- amorphous SiO2 with 4.1 OH per nm², etch step (*O)3SiCl + HCl(g) + H2O(g) → (*O)2SiCl2 + *OH + H2O(g) (HCl breaking the Si-O back bond, with H2O as the proton's relay), at the Si that starts bonded to O at 1.60, O at 1.62, O at 1.64 and Cl at 2.04 Å, whose 1.64 Å bond breaks, 1.45 nm² cell: r2SCAN+rVV10 (remark: one patch of a glass that a learned potential made; one site of one small amorphous model; the reference surface relaxed to a lower form; the surface is metastable, as it has a lower form; so low a frequency is only rough) lower-bound value of the transition structure's imaginary frequency 186 cm^-1
- Si(100)-(2×1), with one Cl on each dimer atom, etch step (*Si)2(*SiCl)SiCl + H2O(g) → (*Si)2(*SiCl)Si(OH) + HCl(g) (H2O replacing Cl), 1.18 nm² cell: r2SCAN+rVV10 (remark: so low a frequency is only rough) lower-bound value of the transition structure's imaginary frequency 104 cm^-1